First-principles data

According to harmonic transition-state theory on r²SCAN+rVV10//rev-vdW-DF2, the reaction CH3OH* → CH3* + OH* on Al-terminated D023-ZrAl3(110) (remark: the same calculation in rev-vdW-DF2 missed its lab check on barriers; a lower path, on which other bonds change too, may exist) has a log10 of the forward rate constant in s⁻¹ (200 °C) of -0.4, a log10 of the forward rate constant in s⁻¹ (300 °C) of 2.0, a log10 of the forward rate constant in s⁻¹ (400 °C) of 3.6, a log10 of the backward rate constant in s⁻¹ (300 °C, per site at unit coverages) of -15.6 and a log10 of the reaction probability per collision from the gas (300 °C) of -7.0.
At the harmonic transition-state theory on RPBE//rev-vdW-DF2 level, CH2OH* → CHOH* + H*, Al/Cu-terminated η2-CuAl(001), axes b < c < a shows a log10 of the forward rate constant in s⁻¹ (200 °C) of -2.4, a log10 of the forward rate constant in s⁻¹ (300 °C) of 0.4, a log10 of the forward rate constant in s⁻¹ (400 °C) of 2.5 and a log10 of the backward rate constant in s⁻¹ (300 °C, per site at unit coverages) of 7.1.
According to harmonic transition-state theory on rev-vdW-DF2, the reaction Mo(CH2CHCH2)Cp(CO)2* → Mo(CH2CHCH2)(CO)2* + (Cp)* on Mo(110) precovered with 9.1 NH per nm² (1.75 nm² cell) (remark: this method missed its lab check on clean surfaces' barriers; the layer has a lower arrangement that the search missed; the layer rearranges into a higher form than its reference, and a lower one may exist; a lower path may have been missed; may be too fast, as any rise to the separated fragments isn't counted; DFT didn't follow the whole path) has a log10 of the forward rate constant in s⁻¹ (200 °C) of -15.2, a log10 of the forward rate constant in s⁻¹ (300 °C) of -10.1, a log10 of the forward rate constant in s⁻¹ (400 °C) of -6.5 and a log10 of the reaction probability per collision from the gas (300 °C, if the layer doesn't block it) of -4.2.
According to harmonic transition-state theory on optB88-vdW//rev-vdW-DF2, the reaction H2O* + Cl* → HCl* + OH* on Ru(0001) precovered with 5.9 Cl per nm² (1.02 nm² cell) (remark: the same calculation in rev-vdW-DF2 missed its lab check on clean surfaces' barriers) has a log10 of the forward rate constant in s⁻¹ (200 °C, per site at unit coverages) of -0.6, a log10 of the forward rate constant in s⁻¹ (300 °C, per site at unit coverages) of 1.8, a log10 of the forward rate constant in s⁻¹ (400 °C, per site at unit coverages) of 3.5 and a log10 of the backward rate constant in s⁻¹ (300 °C, per site at unit coverages) of 11.8.
According to harmonic transition-state theory on RPBE//rev-vdW-DF2, Ir(acac)(CO)2(ads) → Ir(CH3C(O)CC(CH3)O)(CO)2(ads) + H(ads) on Ir(211) at a preadsorbed O coverage of 7.7 nm⁻² (1.82 nm² cell, acac: acetylacetonate) (remark: an adsorbed state may be short-lived; it may split as it lands; may be too fast, as any rise to the separated fragments isn't counted; the reactant is unbound in this method, so this means little) has a log10 of the forward rate constant in s⁻¹ (200 °C) of 4.3, a log10 of the forward rate constant in s⁻¹ (300 °C) of 5.9 and a log10 of the forward rate constant in s⁻¹ (400 °C) of 7.1.
According to harmonic transition-state theory on r²SCAN+rVV10//rev-vdW-DF2, the elementary step MoN(PF3)2* → MoN(PF3)* + PF3* on the Mo/N termination of β-Mo2N(001) (remark: the same calculation in rev-vdW-DF2 missed its lab check on barriers; the barrier may be too low, as DFT didn't follow the whole path; an earlier saddle may be higher) has a log10 of the forward rate constant in s⁻¹ (200 °C) of 2.0, a log10 of the forward rate constant in s⁻¹ (300 °C) of 3.9 and a log10 of the forward rate constant in s⁻¹ (400 °C) of 5.2.
According to harmonic transition-state theory on RPBE//rev-vdW-DF2, the reaction Al(EtCp)Cl2* → Al(EtCp)Cl* + Cl* on Al-terminated Ni2Al3(10-11) has a log10 of the forward rate constant in s⁻¹ (200 °C) of 6.9, a log10 of the forward rate constant in s⁻¹ (300 °C) of 7.7, a log10 of the forward rate constant in s⁻¹ (400 °C) of 8.3, a log10 of the backward rate constant in s⁻¹ (300 °C, per site at unit coverages) of 8.2 and a log10 of the reaction probability per collision from the gas (300 °C) of 0.0.
At the harmonic transition-state theory on rev-vdW-DF2 level, the reaction Si2Cl6* → 2 SiCl3* on Ni-terminated δ-Ni2Si(100) (axes b < a < c) precovered with 1.9 CH2CHCH2 per nm² (1.05 nm² cell) (remark: this method missed its lab check on clean surfaces' barriers; the barrier may be too high, as the path starts above the reactants' lowest state; the layer rearranges into a higher form than its reference, and a lower one may exist; may be too fast, as any rise to the separated fragments isn't counted) shows a log10 of the forward rate constant in s⁻¹ (200 °C) of -2.7, a log10 of the forward rate constant in s⁻¹ (300 °C) of 0.2, a log10 of the forward rate constant in s⁻¹ (400 °C) of 2.2 and a log10 of the reaction probability per collision from the gas (300 °C, if the layer doesn't block it) of -9.0.